According to MACE-MPA-0 (machine-learned potential), antiperovskite AlLa₃C has a lowest zone-center optical phonon frequency (negative if imaginary) of -75.42 cm-1. According to PBEsol, chalcopyrite MgGeP₂ ((100)-plane biaxial strain: +2%) (remark: without LO-TO splitting) has a top zone-centre optical mode of 372 cm-1. According to PBEsol, NaAg4Cl5 in I4/mmm (+1.5% uniaxial strain along [001], other dimensions held) (remark: without LO-TO splitting) has a top zone-centre optical mode of 203 cm-1. At the r2SCAN level, LaCoGa5 in P4/mmm shows a density of states N(E) averaged over approximately E_F ± 0.2 eV of 0.309 states/eV per atom, a Voigt–Reuss–Hill shear modulus of 55.05 GPa, a Young's modulus E in the Hill approximation of 135.8 GPa, a second-order elastic constant C11 of 168.0 GPa, a second-order elastic constant C12 of 39.95 GPa and a second-order elastic constant C13 of 45.53 GPa.